Relaxed structures from a DFT study of an Al vacancy near the interface of pseudomorphic Al0.5Ga0.5N on GaN(0001)

They can include metastable forms and reference structures, such as a clean host or a free molecule. Learned potentials proposed many of the starting structures, and made any amorphous part.

A periodic cell (Al79Ga240N320, charge +1), relaxed in HSE06:
639
Lattice="12.7344 11.0283 0 -12.7344 11.0283 0 0 0 25.6158" pbc="T T T"
N 0.001 1.84 0.726
N -4.778 4.594 0.681
N -1.59 4.597 0.726
N 1.589 4.594 0.684
N 4.776 4.596 0.731
N -6.37 7.351 0.681
N -3.183 7.353 0.726
N -0.003 7.351 0.683
N 3.184 7.354 0.731
N 6.365 7.352 0.678
N -11.141 10.111 0.726
N -7.962 10.108 0.682
N -4.774 10.11 0.726
N -1.595 10.108 0.682
N 1.592 10.111 0.729
N 4.772 10.109 0.686
N 7.961 10.112 0.73
N 11.14 10.109 0.684
N -9.553 12.865 0.683
N -6.366 12.867 0.729
N -3.187 12.865 0.683
N 0.001 12.868 0.727
N 3.18 12.866 0.683
N 6.368 12.868 0.728
N 9.548 12.866 0.682
N -4.778 15.622 0.686
N -1.591 15.625 0.728
N 1.589 15.623 0.682
N 4.776 15.625 0.726
N -3.182 18.382 0.731
N -0.003 18.38 0.683
N 3.185 18.382 0.726
Ga -3.19 3.675 1.337
Ga 3.176 3.672 1.341
Ga -4.782 6.431 1.336
Ga 1.584 6.43 1.341
Ga -6.373 9.187 1.336
Ga -0.007 9.188 1.339
Ga 6.361 9.188 1.339
Ga -7.965 11.943 1.339
Ga -1.597 11.944 1.338
Ga 4.769 11.947 1.34
Ga 11.137 11.946 1.338
Ga -3.188 14.7 1.34
Ga 3.178 14.703 1.337
Ga -4.781 17.459 1.34
Ga 1.587 17.459 1.337
Ga 4.78 17.465 1.349
Ga -0.005 20.216 1.338
Ga 0.003 3.679 1.351
Ga -1.589 6.436 1.351
Ga 4.78 6.437 1.353
Ga -9.546 9.193 1.35
Ga -3.18 9.193 1.35
Ga 3.186 9.195 1.355
Ga 9.557 9.195 1.355
Ga -11.139 11.95 1.351
Ga -4.771 11.949 1.352
Ga 1.595 11.952 1.352
Ga 7.964 11.953 1.353
Ga -6.362 14.705 1.355
Ga 0.005 14.707 1.351
Ga 6.371 14.709 1.351
Ga -1.585 17.464 1.353
N -3.186 3.675 3.296
N 0.001 3.678 3.305
N 3.181 3.675 3.298
N -4.778 6.432 3.295
N -1.591 6.435 3.304
N 1.589 6.432 3.298
N 4.777 6.435 3.305
N -9.55 9.191 3.304
N -6.37 9.189 3.295
N -3.183 9.191 3.304
N -0.003 9.189 3.297
N 3.185 9.192 3.307
N 6.364 9.189 3.297
N 9.552 9.192 3.306
N -11.142 11.949 3.304
N -7.962 11.946 3.297
N -4.774 11.948 3.305
N -1.595 11.946 3.296
N 1.593 11.949 3.305
N 4.773 11.947 3.297
N 7.96 11.949 3.306
N 11.14 11.947 3.297
N -6.366 14.706 3.307
N -3.186 14.704 3.298
N 0.001 14.706 3.305
N 3.181 14.704 3.296
N 6.368 14.706 3.304
N -4.779 17.461 3.297
N -1.591 17.463 3.306
N 1.589 17.461 3.296
N 4.776 17.463 3.303
N -0.003 20.218 3.297
Ga -0.002 1.838 3.933
Ga -4.775 4.596 3.936
Ga -1.594 4.595 3.933
Ga 1.591 4.596 3.938
Ga 4.773 4.595 3.935
Ga -6.367 7.353 3.935
Ga -3.186 7.352 3.932
Ga -0.001 7.353 3.937
Ga 3.182 7.352 3.935
Ga 6.367 7.353 3.938
Ga -11.144 10.109 3.933
Ga -7.959 10.109 3.936
Ga -4.777 10.108 3.933
Ga -1.592 10.11 3.936
Ga 1.589 10.11 3.934
Ga 4.775 10.111 3.938
Ga 7.957 10.11 3.934
Ga 11.143 10.111 3.937
Ga -9.551 12.866 3.937
Ga -6.369 12.865 3.934
Ga -3.184 12.866 3.937
Ga -0.002 12.866 3.933
Ga 3.183 12.868 3.937
Ga 6.365 12.867 3.934
Ga 9.551 12.868 3.937
Ga -4.775 15.624 3.938
Ga -1.593 15.623 3.934
Ga 1.592 15.624 3.936
Ga 4.774 15.624 3.932
Ga -3.185 18.38 3.935
Ga 0.001 18.381 3.937
Ga 3.182 18.38 3.932
N -0.001 1.838 5.891
N -4.776 4.596 5.892
N -1.593 4.595 5.891
N 1.591 4.595 5.894
N 4.774 4.595 5.893
N -6.368 7.352 5.892
N -3.185 7.352 5.891
N -0.001 7.352 5.893
N 3.183 7.352 5.893
N 6.366 7.353 5.895
N -11.144 10.109 5.891
N -7.96 10.109 5.892
N -4.777 10.109 5.891
N -1.593 10.11 5.893
N 1.59 10.109 5.892
N 4.775 10.11 5.894
N 7.957 10.109 5.893
N 11.142 10.11 5.894
N -9.552 12.867 5.893
N -6.369 12.866 5.892
N -3.184 12.867 5.893
N -0.002 12.866 5.891
N 3.183 12.867 5.893
N 6.366 12.866 5.892
N 9.55 12.867 5.893
N -4.776 15.624 5.894
N -1.593 15.623 5.892
N 1.591 15.624 5.893
N 4.774 15.623 5.891
N -3.185 18.38 5.893
N -0.001 18.381 5.893
N 3.182 18.38 5.891
Ga -3.185 3.677 6.525
Ga -0.002 3.676 6.525
Ga 3.183 3.676 6.526
Ga -4.776 6.434 6.525
Ga -1.594 6.433 6.525
Ga 1.591 6.434 6.526
Ga 4.774 6.433 6.527
Ga -9.552 9.19 6.524
Ga -6.368 9.19 6.525
Ga -3.185 9.19 6.524
Ga -0.001 9.191 6.525
Ga 3.182 9.19 6.526
Ga 6.366 9.191 6.527
Ga 9.549 9.19 6.526
Ga -11.144 11.947 6.525
Ga -7.96 11.947 6.525
Ga -4.777 11.946 6.525
Ga -1.593 11.947 6.525
Ga 1.59 11.948 6.525
Ga 4.775 11.948 6.525
Ga 7.958 11.948 6.525
Ga 11.142 11.948 6.525
Ga -6.369 14.704 6.526
Ga -3.184 14.704 6.526
Ga -0.001 14.704 6.525
Ga 3.183 14.705 6.525
Ga 6.366 14.705 6.524
Ga -4.776 17.462 6.527
Ga -1.593 17.461 6.525
Ga 1.592 17.462 6.525
Ga 4.774 17.461 6.524
Ga 0 20.219 6.525
N -3.185 3.677 8.482
N -0.002 3.676 8.484
N 3.183 3.676 8.483
N -4.777 6.433 8.482
N -1.594 6.433 8.484
N 1.591 6.434 8.483
N 4.774 6.433 8.487
N -9.552 9.19 8.484
N -6.368 9.19 8.482
N -3.185 9.19 8.484
N -0.002 9.191 8.482
N 3.182 9.19 8.487
N 6.366 9.19 8.485
N 9.549 9.19 8.486
N -11.144 11.947 8.484
N -7.96 11.947 8.482
N -4.777 11.947 8.484
N -1.593 11.947 8.482
N 1.59 11.948 8.484
N 4.774 11.948 8.483
N 7.957 11.947 8.485
N 11.142 11.948 8.482
N -6.369 14.704 8.486
N -3.185 14.704 8.483
N -0.001 14.704 8.485
N 3.183 14.705 8.482
N 6.366 14.705 8.484
N -4.777 17.462 8.485
N -1.593 17.461 8.485
N 1.591 17.462 8.482
N 4.774 17.461 8.484
N -0.001 20.219 8.482
Ga -0.002 1.838 9.116
Ga -4.776 4.596 9.114
Ga -1.594 4.595 9.116
Ga 1.591 4.595 9.113
Ga 4.772 4.594 9.117
Ga -6.368 7.353 9.114
Ga -3.187 7.351 9.116
Ga -0.001 7.353 9.113
Ga 3.181 7.351 9.117
Ga 6.367 7.353 9.116
Ga -11.144 10.108 9.116
Ga -7.959 10.109 9.114
Ga -4.778 10.108 9.116
Ga -1.593 10.11 9.114
Ga 1.588 10.11 9.115
Ga 4.775 10.111 9.114
Ga 7.957 10.11 9.117
Ga 11.144 10.111 9.113
Ga -9.551 12.866 9.113
Ga -6.37 12.864 9.115
Ga -3.184 12.866 9.113
Ga -0.003 12.866 9.116
Ga 3.183 12.868 9.113
Ga 6.365 12.867 9.116
Ga 9.551 12.868 9.113
Ga -4.775 15.624 9.114
Ga -1.594 15.622 9.116
Ga 1.592 15.624 9.114
Ga 4.773 15.623 9.116
Ga -3.185 18.38 9.117
Ga 0.001 18.381 9.113
Ga 3.182 18.38 9.116
N -0.003 1.837 11.077
N -4.775 4.597 11.072
N -1.596 4.594 11.077
N 1.591 4.596 11.071
N 4.771 4.594 11.08
N -6.367 7.353 11.072
N -3.188 7.351 11.077
N 0 7.354 11.071
N 3.18 7.35 11.08
N 6.368 7.354 11.077
N -11.146 10.107 11.077
N -7.958 10.11 11.072
N -4.78 10.107 11.077
N -1.592 10.11 11.072
N 1.586 10.109 11.076
N 4.777 10.112 11.074
N 7.955 10.109 11.08
N 11.145 10.112 11.071
N -9.55 12.866 11.071
N -6.371 12.862 11.076
N -3.183 12.866 11.072
N -0.005 12.865 11.077
N 3.183 12.868 11.072
N 6.363 12.866 11.077
N 9.552 12.868 11.072
N -4.774 15.625 11.074
N -1.595 15.621 11.077
N 1.592 15.625 11.072
N 4.771 15.622 11.077
N -3.187 18.379 11.08
N 0.002 18.382 11.071
N 3.18 18.379 11.077
Ga -3.188 3.676 11.712
Ga -0.001 3.677 11.701
Ga 3.177 3.672 11.709
Ga -4.78 6.432 11.713
Ga -1.593 6.434 11.701
Ga 1.585 6.431 11.709
Ga 4.775 6.434 11.702
Ga -9.55 9.191 11.701
Ga -6.371 9.188 11.713
Ga -3.184 9.19 11.701
Ga -0.005 9.189 11.711
Ga 3.181 9.194 11.696
Ga 6.364 9.191 11.712
Ga 9.554 9.193 11.697
Ga -11.142 11.947 11.701
Ga -7.963 11.944 11.712
Ga -4.775 11.946 11.701
Ga -1.595 11.945 11.712
Ga 1.591 11.949 11.701
Ga 4.771 11.95 11.71
Ga 11.14 11.947 11.712
Ga 7.96 11.952 11.699
Ga -6.366 14.701 11.696
Ga -3.185 14.701 11.71
Ga 0.001 14.705 11.701
Ga 3.18 14.704 11.712
Ga 6.367 14.707 11.702
Ga -4.778 17.459 11.712
Ga -1.588 17.461 11.699
Ga 1.589 17.46 11.712
Ga 4.776 17.463 11.702
Ga -0.002 20.217 11.711
N -3.215 3.661 13.681
N 0.029 3.694 13.658
N 3.149 3.656 13.679
N -4.807 6.416 13.681
N 1.557 6.414 13.678
N -1.564 6.451 13.657
N 4.805 6.451 13.667
N -9.521 9.207 13.657
N -6.399 9.172 13.681
N -3.155 9.207 13.657
N -0.032 9.173 13.681
N 3.209 9.212 13.652
N 6.336 9.174 13.688
N 9.585 9.211 13.653
N -7.99 11.928 13.681
N -1.623 11.929 13.681
N 4.743 11.934 13.68
N 11.112 11.931 13.681
N -11.114 11.964 13.657
N -4.746 11.963 13.657
N 1.62 11.966 13.658
N 7.989 11.97 13.656
N -6.337 14.717 13.652
N -3.212 14.684 13.68
N 0.03 14.722 13.658
N 3.152 14.689 13.681
N 6.397 14.723 13.658
N -4.806 17.444 13.688
N 1.562 17.444 13.681
N -1.559 17.478 13.656
N 4.805 17.479 13.658
N -0.03 20.201 13.681
Al 4.766 10.115 14.25
Al -4.776 15.614 14.249
Ga 0.002 1.84 14.273
Al -4.778 4.596 14.261
Ga -1.591 4.598 14.273
Al 1.588 4.594 14.259
Ga 4.776 4.584 14.257
Al -6.369 7.351 14.261
Ga -3.184 7.353 14.273
Al -0.006 7.352 14.258
Ga 3.174 7.359 14.257
Al 6.367 7.353 14.252
Ga -11.14 10.11 14.273
Al -7.961 10.106 14.26
Ga -4.774 10.108 14.273
Al -1.596 10.108 14.26
Ga 1.589 10.114 14.272
Ga 7.968 10.118 14.261
Al 11.145 10.112 14.258
Al -9.554 12.862 14.259
Ga -6.365 12.862 14.272
Al -3.185 12.862 14.258
Ga 0 12.868 14.273
Al 3.179 12.869 14.259
Ga 6.368 12.871 14.272
Al 9.551 12.869 14.259
Ga -1.589 15.624 14.272
Al 1.59 15.624 14.26
Ga 4.776 15.626 14.274
Ga -3.173 18.386 14.261
Al 0.002 18.381 14.258
Ga 3.186 18.382 14.273
N 4.733 10.095 16.148
N -4.81 15.595 16.148
N 0.03 1.856 16.233
N -4.809 4.577 16.159
N -1.563 4.613 16.233
N 1.561 4.578 16.159
N 4.805 4.601 16.218
N -6.4 7.333 16.158
N -0.036 7.335 16.157
N 6.337 7.336 16.181
N -3.157 7.368 16.233
N 3.203 7.376 16.218
N -11.113 10.125 16.233
N -7.992 10.088 16.158
N -4.748 10.123 16.233
N -1.627 10.089 16.158
N 1.616 10.129 16.234
N 7.996 10.131 16.223
N 11.114 10.094 16.158
N -9.584 12.844 16.157
N -3.217 12.843 16.157
N -6.339 12.878 16.234
N 0.025 12.884 16.234
N 3.146 12.851 16.157
N 6.394 12.883 16.235
N 9.521 12.851 16.157
N -1.566 15.64 16.235
N 1.557 15.606 16.158
N 4.803 15.64 16.234
N -3.148 18.404 16.223
N -0.03 18.363 16.157
N 3.213 18.397 16.233
Al 4.766 6.428 16.726
Ga 6.358 9.197 16.748
Ga -4.775 17.452 16.748
Ga -3.193 3.675 16.799
Al 0.003 3.68 16.796
Ga 3.171 3.664 16.794
Ga -4.786 6.428 16.801
Al -1.591 6.437 16.795
Ga 1.575 6.429 16.794
Al -9.545 9.192 16.796
Ga -6.377 9.182 16.8
Al -3.181 9.191 16.796
Ga -0.014 9.185 16.798
Al 3.181 9.198 16.788
Al 9.562 9.198 16.786
Al -11.139 11.948 16.795
Ga -7.97 11.937 16.798
Al -4.77 11.945 16.795
Ga -1.601 11.939 16.799
Ga 11.135 11.946 16.799
Al 1.593 11.954 16.795
Ga 4.76 11.951 16.794
Al 7.967 11.958 16.791
Al -6.363 14.699 16.788
Ga -3.19 14.691 16.794
Al 0.005 14.708 16.796
Ga 3.172 14.704 16.799
Al 6.371 14.711 16.796
Al -1.58 17.465 16.79
Ga 1.585 17.457 16.799
Al 4.781 17.465 16.796
Ga -0.006 20.214 16.798
N 4.55 6.304 18.608
N 0.032 3.696 18.692
N -1.565 6.454 18.691
N -9.517 9.209 18.692
N -3.151 9.208 18.692
N 3.207 9.216 18.693
N 9.595 9.217 18.69
N 6.333 9.493 18.675
N -11.113 11.961 18.691
N -4.741 11.96 18.693
N 1.622 11.972 18.692
N 8.003 11.993 18.689
N -6.334 14.711 18.693
N 0.036 14.724 18.692
N 6.4 14.729 18.692
N -4.532 17.282 18.675
N -1.533 17.479 18.689
N 4.81 17.482 18.692
N 3.14 3.638 18.759
N -3.213 3.667 18.761
N -4.809 6.416 18.761
N 1.538 6.415 18.759
N -6.4 9.17 18.762
N -0.036 9.171 18.761
N -7.993 11.923 18.761
N -1.619 11.92 18.76
N 11.113 11.934 18.761
N 4.728 11.961 18.759
N -3.197 14.657 18.759
N 3.148 14.698 18.76
N 1.567 17.446 18.76
N -0.029 20.201 18.761
Ga 0.011 1.845 19.332
Al -4.782 4.596 19.331
Ga -1.584 4.604 19.332
Al 1.581 4.589 19.33
Al -6.374 7.348 19.331
Ga -3.182 7.356 19.332
Al -0.024 7.351 19.331
Ga -11.131 10.111 19.332
Al -7.965 10.099 19.331
Ga -4.769 10.106 19.332
Al -1.601 10.101 19.331
Ga 1.578 10.126 19.334
Al 11.154 10.118 19.331
Al -9.563 12.845 19.331
Ga -6.361 12.846 19.334
Al -3.181 12.838 19.332
Ga 0.004 12.873 19.332
Al 3.162 12.886 19.332
Ga 6.374 12.884 19.332
Al 9.557 12.882 19.332
Ga -1.577 15.623 19.332
Al 1.585 15.626 19.331
Ga 4.783 15.633 19.332
Al 0.014 18.381 19.332
Ga 3.197 18.385 19.332
Ga 4.78 4.527 19.358
Ga 3.127 7.391 19.358
Al 4.696 10.166 19.356
Ga 8.03 10.161 19.353
Al -4.767 15.527 19.356
Ga -3.105 18.419 19.354
N -4.811 4.576 21.224
N 1.556 4.575 21.224
N -6.403 7.332 21.224
N -0.041 7.333 21.224
N -7.994 10.088 21.224
N -1.628 10.087 21.224
N 4.728 10.097 21.232
N 11.108 10.091 21.224
N -9.587 12.84 21.224
N -3.219 12.84 21.225
N 3.143 12.851 21.225
N 9.519 12.851 21.224
N -4.811 15.59 21.232
N 1.554 15.606 21.224
N -0.031 18.362 21.224
N 0.031 1.856 21.293
N -1.561 4.615 21.293
N 4.802 4.601 21.301
N -3.156 7.37 21.294
N 3.201 7.373 21.301
N -11.112 10.126 21.294
N -4.746 10.125 21.294
N 1.619 10.128 21.294
N 7.999 10.136 21.298
N -6.338 12.882 21.295
N 0.027 12.884 21.294
N 6.397 12.885 21.293
N -1.563 15.641 21.293
N 4.804 15.642 21.293
N -3.142 18.404 21.298
N 3.215 18.398 21.294
N 6.336 7.335 21.481
Ga -3.193 3.677 21.866
Al 0.001 3.678 21.866
Ga 3.159 3.655 21.871
Ga -4.788 6.428 21.864
Al -1.593 6.437 21.867
Ga 1.561 6.422 21.872
Al 4.721 6.402 21.886
Al -9.545 9.192 21.866
Ga -6.378 9.182 21.865
Al -3.181 9.192 21.866
Ga -0.015 9.185 21.868
Al 3.179 9.198 21.882
Ga 6.358 9.247 21.875
Al 9.565 9.2 21.88
Al -11.14 11.946 21.867
Ga -7.971 11.935 21.867
Al -4.771 11.945 21.868
Ga -1.6 11.937 21.867
Ga 11.135 11.945 21.866
Al 1.593 11.954 21.868
Ga 4.759 11.962 21.872
Al 7.969 11.968 21.871
Al -6.364 14.697 21.882
Ga -3.181 14.684 21.872
Al 0.007 14.707 21.866
Ga 3.171 14.706 21.866
Al 6.372 14.713 21.866
Ga -4.732 17.427 21.875
Al -1.57 17.462 21.872
Ga 1.586 17.457 21.866
Al 4.781 17.465 21.866
Ga -0.007 20.214 21.867
N -3.218 3.658 23.822
N 0.035 3.697 23.759
N 3.148 3.655 23.825
N -4.81 6.414 23.822
N 1.555 6.414 23.825
N 4.802 6.449 23.77
N -1.558 6.454 23.76
N -9.516 9.211 23.76
N -6.402 9.171 23.822
N -3.149 9.21 23.76
N -0.035 9.171 23.823
N 3.216 9.212 23.768
N 6.333 9.181 23.829
N 9.587 9.212 23.767
N -7.994 11.927 23.823
N -1.626 11.927 23.823
N 4.74 11.931 23.824
N 11.108 11.929 23.822
N -11.108 11.967 23.76
N -4.741 11.967 23.761
N 1.626 11.969 23.761
N 7.994 11.971 23.762
N -6.333 14.723 23.768
N -3.216 14.682 23.825
N 0.034 14.725 23.76
N 3.148 14.687 23.822
N 6.402 14.725 23.759
N -4.802 17.438 23.829
N 1.558 17.443 23.823
N -1.555 17.482 23.762
N 4.81 17.482 23.76
N -0.034 20.199 23.823
Ga 0.006 1.842 24.393
Al -4.78 4.595 24.4
Ga -1.587 4.599 24.392
Al 1.585 4.592 24.404
Ga 4.778 4.588 24.403
Al -6.372 7.35 24.399
Ga -3.18 7.356 24.392
Al -0.009 7.351 24.403
Ga 3.178 7.36 24.403
Al 6.364 7.351 24.398
Ga -11.136 10.112 24.393
Al -7.963 10.105 24.4
Ga -4.771 10.11 24.392
Al -1.598 10.107 24.401
Ga 1.591 10.116 24.397
Al 4.765 10.114 24.409
Ga 7.97 10.12 24.402
Al 11.143 10.11 24.404
Al -9.556 12.86 24.403
Ga -6.362 12.863 24.397
Al -3.187 12.86 24.403
Ga 0.004 12.87 24.393
Al 3.176 12.868 24.403
Ga 6.372 12.874 24.395
Al 9.549 12.868 24.402
Al -4.777 15.613 24.409
Ga -1.584 15.626 24.396
Al 1.588 15.623 24.401
Ga 4.78 15.628 24.392
Ga -3.17 18.387 24.402
Al -0.001 18.38 24.402
Ga 3.19 18.384 24.392
